[r²SCAN+rVV10] Ti3SnO in Cmcm: computed band gap = 0.00 eV
[phonons at Γ and the response to a field (r²SCAN)] Ag2MgSnS4 in P-42m: static permittivity, as AMSET was given it = 8.5, polar phonon's effective energy = 35 meV
[r2SCAN] ZrTe2O8 in C2/c, no. 15: density = 5.71 g/cm³, energy above competing phases = 59 meV/atom, cohesive energy = 4.66 eV/atom
[r2SCAN] Sc6Te2Se in C2/m, no. 12: plasma energy in r2SCAN = 2.16 eV, resistivity at 300 K of a square wire 8 nm wide in r2SCAN = 78.1 μΩ cm, phonon-limited resistivity at 77 K by Ziman's formula = 13.68 μΩ cm, Drude lifetime of the electrons at 300 K in r2SCAN = 12.7 fs, rise of the phonon-limited resistivity with temperature at 300 K in r2SCAN = 0.359 % per K, ratio of the highest to the lowest resistivity by direction in r2SCAN = 2.47
[r²SCAN+rVV10] CrSeCl in Pmmn, no. 59: bulk modulus = 36 GPa
[Boltzmann equation in r²SCAN+rVV10] BaAu2GeSe4 in I222: share of the lattice thermal conductivity that is tunnelling between modes at 300 K by the Boltzmann equation in r2SCAN = 7.50 %, ratio of the lattice thermal conductivity in r2SCAN with dispersion forces at 300 K in the best direction to that in the worst = 3.06, lattice thermal conductivity in r2SCAN with dispersion forces at 300 K in the worst direction = 0.47 W/(m K), mean width of the phonons, as a share of their frequency, in r2SCAN with dispersion forces at 300 K = 3.0 %, mean lattice thermal conductivity at 300 K by the Boltzmann equation in r2SCAN = 0.98 W/(m K)
[the Boltzmann equation for a metal (r²SCAN, scaled by Ziman's formula, with PBEsol's spin-orbit correction)] W in Pm-3n: phonon-limited resistivity at 77 K by Ziman's formula in r2SCAN, with any correction for spin-orbit coupling = 3.81 μΩ cm
[r2SCAN] Ga5P3Te3(010) surface in Cm, no. 8: surface energy = 0.47 J/m²
[r2SCAN] potassium trithiostannate in P-1, no. 2: density = 2.68 g/cm³, energy above competing phases = -10 meV/atom, cohesive energy = 3.40 eV/atom
[r2SCAN] Mn6Ga2C in P4/mmm: width of the hyperbolic range of photon energy = 0.00 eV, chroma C* = 5, lightness L* = 75, redness a* = -2, yellowness b* = 4, least plasma energy over polarisations = 3.26 eV
[r2SCAN] Zr8O3N(11-1) surface in P2/m, no. 10: work function = 3.30 eV
[r2SCAN] MoNi5Cu2 in I4/mmm, no. 139: net moment = 0.00 μB per atom